Simulation summary

Task: estimate the DFT-r2SCAN result for Mn4Pt2CuAg (#21) (remark: not the ground state).
Answer: magnetic moment per atom 2.1 μB per atom

Task: estimate the EV93 result for a (100) surface slab of TiCo2Al2 (about 11 Å thick).
Answer: magnetic moment per atom 0.3 μB per atom

Q: What does HSE03 give for the (11-20) face of Mn2SnF6 (#162) (8.3 Å film)?
A: The magnetic moment per atom is 1.1 μB per atom.

Task: estimate the DFT-r2SCAN result for the (100) surface of EuTiO3Cl (C2/m) (9.3 Å film).
Answer: magnetic moment per atom 1.0 μB per atom

Task: estimate the HISS result for the (11-20) surface of Ir2CoPt (R3m) (4.0 Å film).
Answer: magnetic moment per atom 0.6 μB per atom

Q: What does HISS give for the (111) face of L12 MnPd3 (4.4 Å film)?
A: The magnetic moment per atom is 1.3 μB per atom.

Task: estimate the DFT-r2SCAN result for the (010) face of FeCr2Se4 (#12) (7.2 Å film).
Answer: magnetic moment per atom 1.4 μB per atom

Task: estimate the HSE03 result for the (11-20) surface of NaCrSe2 (R3m) (3.7 Å film).
Answer: magnetic moment per atom 0.8 μB per atom

Q: What does DFT-r2SCAN give for FeCo4Ni (#156)?
A: The magnetic moment per atom is 1.8 μB per atom.

Q: What does DFT-HSE06 give for the (100) face of WFe2Ni (#119) (3.6 Å film)?
A: The magnetic moment per atom is 1.3 μB per atom.

Task: estimate the DFT-PBEsol result for Ir2Co3Ag (#156).
Answer: magnetic moment per atom 1.0 μB per atom

Q: What does DFT-r2SCAN give for Co3Si (#63)?
A: The magnetic moment per atom is 0.9 μB per atom.

Q: What does DFT-r2SCAN give for a (010) surface slab of MnPdTe4 (about 8 Å thick ({11-20} on the underlying hexagonal axes), with Fe for the outermost Mn)?
A: The magnetic moment per atom is 0.5 μB per atom.

Q: What does DFT-r2SCAN give for MnSn2O2Cl2 (C2/m) (remark: not the ground state)?
A: The magnetic moment per atom is 0.7 μB per atom.

Task: estimate the DFT-PBEsol result for the (010) face of PbCuF4 (#12) (11.5 Å film).
Answer: magnetic moment per atom 0.2 μB per atom

Task: estimate the DFT-PBEsol result for the (110) face of Mn3Au4 (#139) (11.7 Å film) (remark: not the ground state).
Answer: magnetic moment per atom 1.7 μB per atom

Q: What does DFT-r2SCAN give for Heusler FeCo2In (#225)?
A: The magnetic moment per atom is 1.4 μB per atom.

Q: What does r2SCAN+rVV10 give for the (001) surface of LiFeSn2O6 (C2/c) (11.0 Å film) (remark: not the ground state)?
A: The magnetic moment per atom is 0.5 μB per atom.

Q: What does DFT-r2SCAN give for a sheet of MnRhCl6 (C2) (1 layer)?
A: The magnetic moment per atom is 0.5 μB per atom.

Task: estimate the DFT-r2SCAN result for ordered Mn3Si0.5Ge0.5C (#121).
Answer: magnetic moment per atom 1.5 μB per atom

Q: What does DFT-HSE06 give for a (101) surface slab of Sc5Cu4Al (about 13 Å thick ({510} on the underlying cubic axes), with Pd for the outermost Cu)?
A: The magnetic moment per atom is 0.1 μB per atom.

Task: estimate the LDA+U result for the (100) face of FeHgO (#12) (4.3 Å film).
Answer: magnetic moment per atom 1.3 μB per atom

Q: What does DFT-HSE06 give for Gd2CoAl4Ge2 (#139)?
A: The magnetic moment per atom is 1.6 μB per atom.

Task: estimate the DFT-r2SCAN result for Cr2Ir3Rh9Pd2 (Fmm2) (remark: doubtful).
Answer: magnetic moment per atom 0.0 μB per atom

Q: What does DFT (LDA) give for WFePt2 (#139)?
A: The magnetic moment per atom is 0.5 μB per atom.

Q: What does SCAN+rVV10 give for the (110) face of Mn2GaGe (#107) (7.7 Å film)?
A: The magnetic moment per atom is 1.8 μB per atom.

Q: What does WC give for Co2FeSi (#221)?
A: The magnetic moment per atom is 1.3 μB per atom.
In experiments on Co2FeSi (L2_1), the saturation moment per atom is 1.5 μB.

Task: estimate the DFT-PBEsol result for the (11-20) face of GdTlTe2 (#166) (8.8 Å film).
Answer: magnetic moment per atom 1.8 μB per atom

Task: estimate the DFT-HSE06 result for ScMnSi (#129).
Answer: magnetic moment per atom 1.3 μB per atom

Task: estimate the BEEF-vdW result for the (110) face of FeCo4Ni8 (#12) (9.5 Å film).
Answer: magnetic moment per atom 1.1 μB per atom

Task: estimate the OFR2 result for MnSn4Te2Se3 (Cm).
Answer: magnetic moment per atom 0.5 μB per atom

Task: estimate the TM result for YbCoNiSi2 (#22) (remark: 4f moments left out).
Answer: magnetic moment per atom 0.1 μB per atom